{"compound": "bare Cu(111) surface", "system": "reaction Ru(EtCp)(dmpd) → Ru(dmpd)* + EtCp* (Ru(EtCp)(dmpd) = (2,4-dimethylpentadienyl)(ethylcyclopentadienyl)ruthenium) at a full inhibitor layer of butanethiol (bound by BuSH → C4H9S* + ½ H2; 6.1 per nm²), 1.48 nm² cell, gas at 10 Pa", "method": "transition-state theory on optB88-vdW//r²SCAN+rVV10", "remark": "not checked against measurements; a surface atom is drawn up, over an unknown barrier; from a constrained structure, not a true saddle; its electronic state is in doubt; with estimated vibrations", "log10 of the rate constant from the adsorbed state in s⁻¹ at 250 °C": -23.1}
{"compound": "bare Co(0001) surface", "system": "reaction [C6H17N2Si]* + Ru(EtCp)2 → EtCp* + [C6H17N2Si]Ru(EtCp)* (Ru(EtCp)2 = bis(ethylcyclopentadienyl)ruthenium) at a full inhibitor layer of bis(dimethylamino)dimethylsilane (bound by SiMe2(NMe2)2 → SiC6H17N2* + ½ H2; 0.7 per nm²), 1.47 nm² cell, gas at 10 Pa", "method": "transition-state theory on optB88-vdW//r²SCAN+rVV10", "remark": "not checked against measurements; from a constrained structure, not a true saddle; with estimated vibrations", "log10 of the rate constant from the adsorbed state in s⁻¹ at 250 °C": -8.6}
{"compound": "OH- and NH-terminated β-Si3N4(0001) (6.0 OH/nm², 6.0 NH/nm²)", "system": "reaction N-H* + Mo(PhEt)2 → N-Mo(PhEt)(PhEt·H)* (Mo(PhEt)2 = bis(ethylbenzene)molybdenum), 1.50 nm² cell, gas at 10 Pa", "method": "transition-state theory on HSE06-D3(BJ)//r²SCAN+rVV10", "remark": "r2SCAN+rVV10 missed its lab check on sticking probabilities; a lower path may exist; a structure isn't fully relaxed; its electronic state is in doubt; the slab has a lower form; with estimated vibrations", "log10 of the rate constant from the adsorbed state in s⁻¹ at 250 °C": -34.8}
{"compound": "amorphous SiO2 with a methylated surface, used as a model of SiOCH, having 2.8 Si-CH3 and 1.4 OH per square nanometer", "system": "reaction O-H* + AlH3(NMe3) → O-AlH2(NMe3)* + H2 (AlH3(NMe3) = trihydrido(trimethylamine)aluminium) at a full inhibitor layer of (dimethylamino)trimethylsilane (bound by SiMe3(NMe2) + H* → SiC3H9* + C2H7N; 0.7 per nm²), 1.45 nm² cell, gas at 10 Pa", "method": "transition-state theory on HSE06-D3(BJ)//r²SCAN+rVV10", "remark": "not checked against measurements; one patch of a glass that a learned potential made; the slab may have a lower form; with estimated vibrations", "log10 of the rate constant from the adsorbed state in s⁻¹ at 250 °C": -2.1}
{"compound": "TiN (100), bare", "system": "reaction [C2H5S]* + Ru(EtCp)2 → EtCp* + [C2H5S]Ru(EtCp) (Ru(EtCp)2 = bis(ethylcyclopentadienyl)ruthenium) at a full inhibitor layer of diethyl disulfide (bound by Et2S2 → 2 C2H5S*; 2.8 per nm²), 1.78 nm² cell, gas at 10 Pa", "method": "transition-state theory on rev-vdW-DF2//r²SCAN+rVV10", "remark": "not checked against measurements; from a constrained structure, not a true saddle; its electronic state is in doubt; with estimated vibrations", "log10 of the rate constant from the adsorbed state in s⁻¹ at 250 °C": -36.8}
{"compound": "bare W(110)", "system": "reaction SiH3(NSi2H6) → SiH3(NSi2H6)* (between the inhibitors) at a full inhibitor layer of aniline (bound by aniline → C6H6N* + ½ H2; 2.7 per nm²), 1.48 nm² cell, gas at 10 Pa", "method": "transition-state theory on rev-vdW-DF2//r²SCAN+rVV10", "remark": "not checked against measurements; from a constrained structure, not a true saddle; the inhibitors move aside, over an unknown barrier; the top may be a constrained point on the way into the layer; with estimated vibrations", "log10 of the rate constant from the adsorbed state in s⁻¹ at 250 °C": 8.5}
{"compound": "amorphous MoO3 with 4.1 OH per nm² (a model of molybdenum's native oxide), carrying the product of O-H* + Ru(C6H6)(chd) → O-Ru(C6H6)(chd·H)*", "system": "reaction Ru(C6H6)(chd·H)* + H2 → RuH(C6H6)* + chd·H2, 1.46 nm² cell, gas at 10 Pa", "method": "transition-state theory on optB88-vdW//r²SCAN+rVV10", "remark": "not checked against measurements; a lower path may exist; one patch of a glass that a learned potential made; the precursor's own reaction is doubtful; with estimated vibrations", "log10 of the rate constant from the adsorbed state in s⁻¹ at 250 °C": -4.4}
{"compound": "amorphous HfO2 surface with an OH density of 6.7 nm⁻²", "system": "reaction O-H* + Hf(NMe2)4 → O-Hf(NMe2)3* + HNMe2 (Hf(NMe2)4 = tetrakis(dimethylamido)hafnium) at a full inhibitor layer of benzoic acid (bound by PhCOOH + OH* → C7H5O2* + H2O; 5.0 per nm²), 1.19 nm² cell, gas at 10 Pa", "method": "transition-state theory on rev-vdW-DF2//r²SCAN+rVV10", "remark": "not checked against measurements; from a constrained structure, not a true saddle; one patch of a glass that a learned potential made; with estimated vibrations", "log10 of the rate constant from the adsorbed state in s⁻¹ at 250 °C": -80.0}
{"compound": "bare Ru(0001) surface", "system": "reaction Ru(tmm)(CO)3 → C7H5O3Ru* + H* (by C-H scission; Ru(tmm)(CO)3 = tricarbonyl(trimethylenemethane)ruthenium) at a full inhibitor layer of butylphosphonic acid (bound by BuPO3H2 → PC4H10O3* + ½ H2; 5.7 per nm²), less one molecule per cell,, 1.57 nm² cell, gas at 10 Pa", "method": "transition-state theory on rev-vdW-DF2//r²SCAN+rVV10", "remark": "not checked against measurements; the reference layer relaxed to a lower form; the top may be a constrained point on the way into the layer; with estimated vibrations", "log10 of the rate constant from the adsorbed state in s⁻¹ at 250 °C": -8.0, "log10 of the reverse rate constant in s⁻¹ at 250 °C": 6.1, "log10 of the reactive sticking probability at 250 °C": -23.2}
{"compound": "bare Mo(110) surface", "system": "reaction [C4H9S]* + MoCp2H2 → H* + [C4H9S]MoH(C5H5)2 (MoCp2H2 = bis(cyclopentadienyl)dihydridomolybdenum) at a full inhibitor layer of butanethiol (bound by BuSH → C4H9S* + ½ H2; 5.9 per nm²), 1.54 nm² cell, gas at 10 Pa", "method": "transition-state theory on optB88-vdW//r²SCAN+rVV10", "remark": "not checked against measurements; a higher saddle may lie on the way; from a constrained structure, not a true saddle; the top may be a constrained point on the way into the layer; with estimated vibrations", "log10 of the rate constant from the adsorbed state in s⁻¹ at 250 °C": -37.2}
{"compound": "hydrogen-passivated Si0.5Ge0.5(100)-(2×1) surface with a single H on every dimer atom", "system": "reaction Ge-H* + SiCl4 → Ge-SiCl3* + HCl, 1.22 nm² cell, gas at 10 Pa", "method": "transition-state theory on optB88-vdW//r²SCAN+rVV10", "remark": "r2SCAN+rVV10 missed its lab check on sticking probabilities; one random arrangement of the alloy; other bonds change too; with estimated vibrations", "log10 of the rate constant from the adsorbed state in s⁻¹ at 250 °C": -3.5}
{"compound": "AlN(0001), with NH2 on three in four of the top Al atoms and NH3 on the rest, carrying the product of RuCpEt(CO)2 → Ru(C5H5)Et(CO)* + CO", "system": "reaction Ru(C5H5)Et(CO)* + H2 → RuHEt(CO)* + CpH, 1.00 nm² cell, gas at 10 Pa", "method": "transition-state theory on rev-vdW-DF2//r²SCAN+rVV10", "remark": "not checked against measurements; the polar slab has an unscreened field; the precursor's own reaction is doubtful; with estimated vibrations", "log10 of the rate constant from the adsorbed state in s⁻¹ at 250 °C": 1.6}
{"compound": "H-passivated Si(100)-2×1 with each dimer atom bonded to one H", "system": "reaction NiCp2 → NiC10H10* (in which the surface's Si-Si bond parts; NiCp2 = bis(cyclopentadienyl)nickel), 1.18 nm² cell, gas at 10 Pa", "method": "transition-state theory on rev-vdW-DF2//r²SCAN+rVV10", "remark": "this method missed its lab check on sticking probabilities; a spin crossing wasn't calculated; its electronic state is in doubt; with estimated vibrations", "log10 of the rate constant from the adsorbed state in s⁻¹ at 250 °C": -2.6}
{"compound": "OH-terminated disordered RuO2 layer on Ru(0001) at 3.8 OH/nm², modelling native ruthenium oxide", "system": "reaction Hf(NMe2)4 → C8H23HfN4* + H* (by C-H scission; Hf(NMe2)4 = tetrakis(dimethylamido)hafnium) at a full inhibitor layer of butanethiol (bound by BuSH + OH* → C4H9S* + H2O; 3.8 per nm²), 1.57 nm² cell, gas at 10 Pa", "method": "transition-state theory on r²SCAN+rVV10", "remark": "not checked against measurements; an unconfirmed saddle; its electronic state is in doubt; one patch of a glass that a learned potential made; with estimated vibrations", "log10 of the rate constant from the adsorbed state in s⁻¹ at 250 °C": -3.7}
{"compound": "monoclinic ZrO2(-111), hydroxylated (4.5 bridging OH per nm²)", "system": "reaction Ru(tmm)(CO)3 → Ru(tmm)(CO)2* + CO (Ru(tmm)(CO)3 = tricarbonyl(trimethylenemethane)ruthenium) at a full inhibitor layer of ethanol (bound by EtOH + OH* → C2H5O* + H2O; 4.5 per nm²), 1.33 nm² cell, gas at 10 Pa", "method": "transition-state theory on r²SCAN+rVV10", "remark": "not checked against measurements; a higher saddle may lie on the way; from a constrained structure, not a true saddle; the constraint may raise the top; with estimated vibrations", "log10 of the rate constant from the adsorbed state in s⁻¹ at 250 °C": -18.3}
{"compound": "wurtzite CoO(0001) with 5.7 bridging OH per nm² (a model of cobalt's native oxide)", "system": "reaction Ru(tmm)(CO)3 → Ru(tmm)(CO)2* + CO (Ru(tmm)(CO)3 = tricarbonyl(trimethylenemethane)ruthenium) at a full inhibitor layer of butanethiol (bound by BuSH + OH* → C4H9S* + H2O; 5.7 per nm²), 1.40 nm² cell, gas at 10 Pa", "method": "transition-state theory on optB88-vdW//r²SCAN+rVV10", "remark": "not checked against measurements; a structure isn't fully relaxed; from a constrained structure, not a true saddle; this method nearly closes the oxide's gap; with estimated vibrations", "log10 of the rate constant from the adsorbed state in s⁻¹ at 250 °C": -60.6}
{"compound": "bare Ta(110) surface", "system": "reaction MoF6 → MoF4* + F* + F* (in which further bonds part too), 1.23 nm² cell, gas at 10 Pa", "method": "transition-state theory on rev-vdW-DF2//r²SCAN+rVV10", "remark": "this method missed its lab check on sticking probabilities; a higher saddle may lie on the way; a lower path may exist; from a constrained structure, not a true saddle; its electronic state is in doubt; other bonds change too; the adsorbed molecule has a nearly broken bond; the path was followed in a higher electronic state; with estimated vibrations", "log10 of the rate constant from the adsorbed state in s⁻¹ at 250 °C": 10.9}
{"compound": "uncovered cubic TaN(100) in a distorted form", "system": "reaction Hf(NMe2)4 → Hf(NMe2)3* + NMe2* (Hf(NMe2)4 = tetrakis(dimethylamido)hafnium) at a full inhibitor layer of (dimethylamino)trimethylsilane (bound by SiMe3(NMe2) → SiC5H14N* + ½ H2; 1.9 per nm²), 1.54 nm² cell, gas at 10 Pa", "method": "transition-state theory on rev-vdW-DF2//r²SCAN+rVV10", "remark": "not checked against measurements; from a constrained structure, not a true saddle; its electronic state is in doubt; the ideal slab's distortion is peculiar to this cell; the top is only an upper limit; the top may be a constrained point on the way into the layer; the top of the way in, as none of the reaction's own was located; with estimated vibrations", "log10 of the rate constant from the adsorbed state in s⁻¹ at 250 °C": -2.3}
{"compound": "amorphous Al2O3 surface with an OH density of 7.2 nm⁻²", "system": "reaction GaCl3 → GaCl2* + Cl* at a full inhibitor layer of aniline (bound by aniline + OH* → C6H6N* + H2O; 4.5 per nm²), less one molecule per cell,, 1.11 nm² cell, gas at 10 Pa", "method": "transition-state theory on ωB97M-V//r²SCAN+rVV10", "remark": "not checked against measurements; from a constrained structure, not a true saddle; one patch of a glass that a learned potential made; the slab has a lower form; the top may be a constrained point on the way into the layer; with estimated vibrations", "log10 of the rate constant from the adsorbed state in s⁻¹ at 250 °C": 10.1}